When a (1 0 0)-oriented surface of bismuth tantalate (BiTaO4) (space group Pnc2, No. 30) (half a plane of Bi termination above O) is calculated with DFT-r2SCAN, the outward relaxation of surface Bi atoms relative to the slab center is -0.48 Å.